Calculated properties

compound	case	functional	remark	oxygen K-edge XAS onset (0.25 Mb cross-section threshold) [eV]	O K-edge absorption centroid position in the 528–548 eV window [eV]	1st peak energy in O K-XANES (of 3 peaks) [eV]	O K-edge XAS peak position (peak 2 of 3) [eV]	energy of the 3rd of 3 absorption maxima at the oxygen K edge [eV]
a-InGaZnO4 at a low density of 5.24 g/cm³	O atom (neighbours Ga at 1.88 Å (which has 4 O), In at 1.99 Å (4 O), Zn at 2.01 Å (4 O)), defect-free quenched configuration #3, spectral broadening 1 eV, measured ZnO peak used as the energy calibration standard	LAK with a full core hole on r2SCAN geometries	such values missed their lab check; a learned potential made the glass	530.49	538.63	530.9	535.5	543.2